Calculated properties

amorphous In-Zn oxide (In:Zn = 2:1), H atom (neighbours In at 1.82 Å (which has 4 O), In at 2.27 Å (5 O); nearest O at 2.81 and 2.89 Å) at an O vacancy holding one H (charge +1; as H on metal; the missing O was bonded to 4 In; nearest metals In at 1.9 Å, In at 2.4 Å, In at 2.4 Å, In at 2.8 Å and Zn at 3.5 Å) by HSE06 on r2SCAN geometries (remark: such values missed their lab check, which had only other elements; a learned potential made the glass) => quadrupole coupling C_Q of ²H 0.058 MHz, field-gradient asymmetry η 0.07
NbC (Fm-3m), B migration by the interstitial mechanism, under 1 bar each of B2H6 and H2, as if the solution stayed dilute and no compound formed by RPBE + harmonic transition-state theory on rescaled r2SCAN geometries and vibrations (remark: not checked against measurements; the defect's cell may have distorted, which slightly raises its energy) => log10 of the permeability in atoms/(m s) (100 °C) -31.2, log10 of the permeability in atoms/(m s) (400 °C) -5.0, log10 of the permeability in atoms/(m s) (800 °C) 7.3
non-crystalline In–Ga–Zn oxide with [In]:[Ga]:[Zn] = 5:1:6, O atom (of a hydroxyl; neighbours Ga at 1.96 Å (which has 5 O), In at 2.18 Å (6 O), Zn at 2.33 Å (5 O); H at 0.974 Å; 0.97 Å from the defect) at interstitial H (charge -1; as a hydroxyl; nearest metals Zn at 2.4 Å, Zn at 2.4 Å, Zn at 2.4 Å, Ga at 2.6 Å and In at 2.7 Å) by HSE06 on r2SCAN geometries (remark: such values missed their lab check; a learned potential made the glass; it may ionize in a larger cell; metals trap two of the electrons, and in HSE06 such forms are almost never as stable as charge +1; includes a lasting rearrangement of the glass) => quadrupole coupling C_Q of ¹⁷O -6.30 MHz, field-gradient asymmetry η 0.64
the reaction Ru(EtCp)* → Ru(cyclo[C(CH2CH2)CHCHCHCH])* + H* on Al/Ru-terminated RuAl(110) by RPBE//rev-vdW-DF2 => activation barrier from the adsorbed reactant 0.84 eV